AsMg<sub>2</sub>N<sub>3</sub> (No. 36)
functional: PET-OMAD-S (machine-learned potential)
bulk modulus: 133 GPa

indium cadmium bismuth chloride InCdBiCl<sub>6</sub> (No. 149)
functional: PET-OMAD-S (machine-learned potential)
bulk modulus: 17 GPa

Cd<sub>2</sub>SeTe<sub>2</sub>Zn (No. 8)
functional: PET-MAD-S 1.6 (machine-learned potential)
bulk modulus: 44 GPa

Sr2AuP (Fm-3m)
functional: PBEsol
bulk modulus: 51 GPa

Al<sub>4</sub>InP<sub>2</sub>Sb<sub>3</sub> (No. 8)
functional: PBEsol
bulk modulus: 61 GPa

barium calcium iron oxide Ba<sub>3</sub>CaFe<sub>2</sub>O<sub>9</sub> (No. 164)
functional: MACE-MPA-0 (machine-learned potential)
remark: not the ground state
bulk modulus: 89 GPa

scandium gold oxide ScAuO<sub>2</sub> (No. 166)
functional: MACE-MPA-0+D3(BJ) (machine-learned potential)
bulk modulus: 127 GPa

Ta-Co-Ni compound Ta<sub>2</sub>CoNi<sub>3</sub> (No. 166)
functional: PBEsol
bulk modulus: 257 GPa

zirconium cadmium carbide Zr<sub>2</sub>CdC (No. 194)
functional: SevenNet-0 (machine-learned potential)
bulk modulus: 115 GPa

CaPtFeSi2 (I-4m2)
functional: PET-OMat-S (machine-learned potential)
bulk modulus: 125 GPa

Cu-Sn-Bi compound Cu<sub>4</sub>SnBi (No. 216)
functional: HISS
bulk modulus: 90 GPa

strontium palladium antimonide SrPd<sub>2</sub>Sb (No. 166)
functional: PET-OMAD-S (machine-learned potential)
bulk modulus: 61 GPa

Mo-Ni compound MoNi<sub>2</sub> (No. 227)
functional: PBEsol
bulk modulus: 271 GPa

Ru-Fe-Pd compound Ru<sub>2</sub>FePd<sub>5</sub> (No. 139)
functional: PBEsol
remark: not the ground state
bulk modulus: 230 GPa

Al<sub>3</sub>GaO<sub>8</sub>Si (No. 8)
functional: MACE-MPA-0 (machine-learned potential)
bulk modulus: 181 GPa

W3Ag (Immm)
functional: EAM (force field)
remark: doubtful: it relaxed to a cell whose proportions differ from the given one's by over 8%
bulk modulus: 274 GPa